Q: What does hybrid DFT (HSE06) give for BaSiGe [P213]?
A: The formation energy is -0.44 eV/atom.

Q: What does r2SCAN+D3(BJ) give for a CN2Zn(110) slab [I-42d] (15.5 Å thick layer)?
A: The surface energy is 0.53 J/m2.

Q: What does SCAN give for Nb2Pt6TaW3 [C2/m] (remark: doubtful: it includes the strain energy of another functional's geometry)?
A: The energy of mixing from WNbPt2 and WTaPt2 in the Cmmm structure is -0.919 meV/atom.

Task: estimate the OFR2 result for a CuLaRhY(110) slab [F-43m] (12.3 Å thick layer).
Answer: work function 2.83 eV

Q: What does BEEF-vdW give for a CaO3(100) slab [Aea2] (11.3 Å thick layer)?
A: The electron affinity is 2.44 eV.

Task: estimate the hybrid DFT (HSE06) result for a Ca3Si4Zn2(010) slab [C2/m] (6.1 Å thick layer) (remark: doubtful: the cell's symmetry or starting geometry may have kept it from a lower structure).
Answer: density of states within about 0.2 eV of the Fermi level 0.283 states/eV per atom

Q: What does DFT (PBEsol) give for CuF6Pt [R-3]?
A: The lowest optical phonon at the zone centre (negative if imaginary) is 121.0 cm⁻¹.

Task: estimate the DFT (PBEsol) result for substitutional boron on the carbon site (site 2 of 3) in C3Hf4N4Zr3 [Cm] (1/9 substitution).
Answer: density of states within about 0.4 eV of the Fermi level 0.241 states/eV per atom